interstitial H near the interface of GeO2 on Ge(111) (2.2 Å into the amorphous GeO2 from interface 1, bonded to 1 O at charge +1, bonded to 1 O at charge -1) was studied in HSE (remark: one site in one model; shallow levels aren't counted; includes a wider rearrangement of the stack; the H stays a proton, with its electrons on the stack's own atoms), where its stable charge with the Fermi level at the VBM of Ge equals 1 e and its stable charge with the Fermi level at the CBM of Ge equals -1 e.